Within DFT (PBEsol), SrNi2ZrO6 (P4/mmm, tetragonal) (at p = 12 GPa) is found to have a DOS near EF (about ±0.2 eV) of 0.245 states/eV per atom.

AsNbS4 (I-4) was studied in DFT (PBEsol), where its mean atomic volume equals 25.5 Å³ per atom.